DFT results

compound & system & method & remark & net Bader charge of the adsorbate [e] & work function shift upon adsorption [eV] & highest harmonic vibrational frequency of the adsorbate [cm⁻¹] \\
\hline
SiH$_{3}$SiHSiH$_{3}$(ads) on NbSi$_{2}$(10-12) (Si-term., 7.8 CH$_{3}$/nm² preadsorbed) & surface cell area 1.53 nm² & rev-vdW-DF2 & the surface itself rearranges; the layer rearranges into a higher form than its reference, and a lower one may exist; an adsorbed state may be short-lived; may include a further rebuilding of the surface & -0.43 & 0.44 & 2138 \\